Crystal & Case & Functional & Remark & ΔrH(298 K) [kJ mol⁻¹] \\
\hline
gas-phase protolysis Ta((CH3)3CN)(N(CH3)2)3 + (CH3)3CNH2 → Ta((CH3)3CNH)((CH3)3CN)(N(CH3)2)2 + HN(CH3)2 & - & r²SCAN-D4//ωB97X-D3(BJ) & the same calculation in ωB97M-V missed its lab check on transition metals' reaction enthalpies & 0.2 \\
protolytic elimination of HCl from GeCl3F + HF to form GeCl2F2 in the gas phase & - & PW6B95-D3(BJ)//ωB97X-D3(BJ) & - & 5.4 \\
vapor-phase GeH2 insertion into a bond of TiBr4 producing Ti(GeH2Br)Br3 & - & r²SCAN-D4//ωB97X-D3(BJ) & the same calculation in ωB97M-V missed its lab check on transition metals' reaction enthalpies; the bond is only partly broken in the product & -112.4 \\
gas-phase abstraction reaction of O atoms with Al(CH3)2Cl to give Al(CH2)(CH3)Cl and OH & - & PBE0-D3(BJ)//ωB97X-D3(BJ) & - & -20.4 \\
gas-phase protolysis Co(Me-amd)2 + N2H4 → Co(Me-amd)(NH2NH) + HMe-amd & HMe-amd: N,N'-dimethylacetamidine, Me-amd: N,N'-dimethylacetamidinate & PW6B95-D3(BJ)//ωB97X-D3(BJ) & the same calculation in ωB97M-V missed its lab check on transition metals' reaction enthalpies; a ground state's spin is unsure & 75.5 \\
the gas-phase ligand exchange Ni(C2H5)Cl + Zn(C2H5)2 → Ni(C2H5)2 + Zn(C2H5)Cl & - & CCSD(T)//ωB97X-D3(BJ) & not checked against measurements; a large T1 diagnostic & -40.1 \\
bimolecular gas-phase exchange In(CH3)2F + Al(CH3)3 → In(CH3)3 + Al(CH3)2F & - & PW6B95-D3(BJ)//ωB97X-D3(BJ) & not checked against measurements & -79.6 \\
addition reaction CrO2Cl2 + BCl3 → CrO(BCl2O)Cl3 in the gas phase & - & PW6B95-D3(BJ)//ωB97X-D3(BJ) & not checked against measurements & 40.1 \\
gas-phase oxidative-addition pathway from Pt(CH3)2 + SiHCl3 to PtH(SiCl3)(CH3)2 & - & PBE0-D3(BJ)//ωB97X-D3(BJ) & the same calculation in ωB97M-V missed its lab check on transition metals' reaction enthalpies; a species has a lower, rearranged form; the bond is only partly broken in the product & -106.7 \\
vapor-phase GeH2 insertion into a bond of ZrCl4 producing Zr(GeH2Cl)Cl3 & - & PW6B95-D3(BJ)//ωB97X-D3(BJ) & the same calculation in ωB97M-V missed its lab check on transition metals' reaction enthalpies; the bond is only partly broken in the product & -95.0 \\
gas-phase abstraction Cu(iPr-amd) + NH2 → Cu(CH3CH(CH2)NC(CH3)NCH(CH3)CH3) + NH3 & iPr-amd: N,N'-diisopropylacetamidinate & PBE0-D3(BJ)//ωB97X-D3(BJ) & the same calculation in ωB97M-V missed its lab check on transition metals' reaction enthalpies & -59.7 \\
the gas-phase protolysis Pt(NH2)Cl(CO)2 + NH3 → Pt(NH2)2(CO)2 + HCl & - & PW6B95-D3(BJ)//ωB97X-D3(BJ) & the same calculation in ωB97M-V missed its lab check on transition metals' reaction enthalpies & 93.9 \\